α-cristobalite SiO2(101) with 4.9 single silanols per nm², O atom (in C4FeO4; bonded to C; O-C 1.14 Å; one of 2 alike) of the adsorbed product of the step Fe(CO)5 → Fe(CO)4* + CO, coverage 0.61 per nm² by HSE06 ΔSCF on r²SCAN+rVV10 geometries (remark: its lab check passed, but had no case like this; the product may have lower forms; less sure, as electrons probably drifted into a level that the hole pulls down) => EB(O 1s) (adsorbate-free surface E_vac = 0, calibrated to one experimental line) 539.26 eV, ΔBE(O 1s) vs. the substrate peak 1.31 eV
non-crystalline Al2O3 carrying 7.2 OH per nm² of surface, O atom (bonded to C and Ti, and to Al of the surface; O-C 1.44 Å, O-Ti 1.99 Å, O-surface Al 1.89 Å) of intact adsorbed Ti(OiPr)4, coverage 0.45 per nm² by PBEsol ΔSCF on r²SCAN+rVV10 geometries (remark: its lab check passed, but had no case like this; one small patch, and a learned potential made the glass; the surface is metastable, as it has a lower form; a bond of the surface opens) => EB(O 1s) (adsorbate-free surface E_vac = 0, calibrated to one experimental line) 536.86 eV, ΔBE(O 1s) vs. the substrate peak 0.81 eV
hydroxylated monoclinic ZrO2(-111), with 4.5 bridging OH per nm², surface O atom (bonded to 3 Zr, and to Hf of the adsorbate; 0.8 Å below the adsorbate-free surface's top heavy atom) beside intact adsorbed Hf(NEtMe)4, coverage 0.75 per nm² by HSE06 ΔSCF on r²SCAN+rVV10 geometries (remark: its lab check passed, but had no case like this; at best metastable, as a reacted form is lower; a bond of the surface opens) => EB(O 1s) (adsorbate-free surface E_vac = 0, calibrated to one experimental line) 534.37 eV, ΔBE(O 1s) vs. the substrate peak -0.27 eV
bare wurtzite ZnO(10-10), surface O atom (bonded to 3 Zn, and to Si of the adsorbate; 0.2 Å above the adsorbate-free surface's top heavy atom) beside reacted SiMe3Cl (split into C3H9Si (on O) and Cl (on Zn)), coverage 0.75 per nm² by PBEsol ΔSCF on r²SCAN+rVV10 geometries (remark: its lab check passed, but had no case like this; other products may be lower) => EB(O 1s) (adsorbate-free surface E_vac = 0, calibrated to one experimental line) 536.64 eV, ΔBE(O 1s) vs. the substrate peak 1.03 eV
bare, unpassivated (101) surface of the anatase polymorph of TiO2, surface O atom (bonded to 2 Ti, and to Si of the adsorbate; 0.2 Å above the adsorbate-free surface's top heavy atom) beside reacted SiH2I2 (split into H2ISi (on O and Ti) and I (on Ti)), coverage 0.86 per nm² by PBEsol ΔSCF on r²SCAN+rVV10 geometries (remark: its lab check passed, but had no case like this; other products may be lower) => EB(O 1s) (adsorbate-free surface E_vac = 0, calibrated to one experimental line) 536.65 eV, ΔBE(O 1s) vs. the substrate peak 0.99 eV
hydroxylated monoclinic HfO2(-111), with 2.3 terminal OH and 2.3 bridging OH per nm², surface O atom (bonded to 2 Hf, and to Hf of the adsorbate; 0.7 Å below the adsorbate-free surface's top heavy atom) beside the adsorbed product of the step O-H* + O-Hf(OtBu)3* → (O)2Hf(OtBu)2* + tBuOH (earlier: Hf(OtBu)4 binds at O-H and loses OtBu as tBuOH), coverage 0.76 per nm² by PBEsol ΔSCF on r²SCAN+rVV10 geometries (remark: its lab check passed, but had no case like this; the product may have lower forms) => EB(O 1s) (adsorbate-free surface E_vac = 0, calibrated to one experimental line) 535.27 eV, ΔBE(O 1s) vs. the substrate peak -0.08 eV
Cl/Si0.5Ge0.5(100)-(2×1) with two Cl per dimer, one on each atom, O atom (bonded to 2 Si of the surface) of adsorbed atomic O, coverage 0.82 per nm² by HSE06 ΔSCF on r²SCAN+rVV10 geometries (remark: one random arrangement of the alloy; a bond of the surface opens) => EB(O 1s) (adsorbate-free surface E_vac = 0, calibrated to one experimental line) 537.12 eV
bare, unpassivated (111) Cu2O, surface O atom (bonded to Cu, and to C of the adsorbate; 1.3 Å above the adsorbate-free surface's top heavy atom) beside reacted 1,3-dimethylimidazol-2-ylidene (turned into C5H8N2O (with O from the slab, with no bond to the surface)), coverage 0.81 per nm² by r²SCAN ΔSCF on r²SCAN+rVV10 geometries (remark: its lab check passed, but had no case like this; another termination may be more stable; the surface is metastable, as it has a lower form; includes a rearrangement of the slab; other products may be lower) => EB(O 1s) (adsorbate-free surface E_vac = 0, calibrated to one experimental line) 537.38 eV, ΔBE(O 1s) vs. the substrate peak 1.65 eV, O 1s CLS in the initial-state approximation, relative to the substrate peak 0.06 eV, O 1s core-level shift from the substrate line (final-state part only) 1.59 eV
OH-terminated β-Ga2O3(010) with 5.8 terminal and 5.8 bridging hydroxyls per nm², O atom (in HO2; bonded to H and O) of the adsorbed product of the step OH* + H2O2 → OOH* + H2O, coverage 0.73 per nm² by PBEsol ΔSCF on r²SCAN+rVV10 geometries (remark: its lab check passed, but had no case like this; the product may have lower forms; less sure, as electrons probably drifted into a level that the hole pulls down) => EB(O 1s) (adsorbate-free surface E_vac = 0, calibrated to one experimental line) 538.73 eV, ΔBE(O 1s) vs. the substrate peak 2.96 eV
fluorinated bixbyite In2O3(111), with 3.4 bridging F per nm², surface O atom (bonded to H and 3 In; 0.9 Å below the adsorbate-free surface's top heavy atom) beside reacted hexafluoroacetylacetone (enol) (split into C5HF6O2 (on In) and H (on O)), coverage 0.56 per nm² by r²SCAN ΔSCF on r²SCAN+rVV10 geometries (remark: its lab check passed, but had no case like this; other products may be lower) => EB(O 1s) (adsorbate-free surface E_vac = 0, calibrated to one experimental line) 537.84 eV, ΔBE(O 1s) vs. the substrate peak 2.45 eV, O 1s CLS in the initial-state approximation, relative to the substrate peak 1.48 eV, O 1s core-level shift from the substrate line (final-state part only) 0.97 eV
Ru(0001) slab with an ordered (2×2) overlayer of O adatoms in threefold hcp positions (¼ monolayer), surface O atom (bonded to 3 Ru, and to Si of the adsorbate; 0.1 Å above the adsorbate-free surface's top heavy atom) beside intact adsorbed SiI4, coverage 0.99 per nm² by RPBE ΔSCF on r²SCAN+rVV10 geometries (remark: its lab check passed, but had no case like this; at best metastable, as a reacted form is lower) => O 1s core-level binding energy relative to EF (calibrated against one experimental peak) 531.36 eV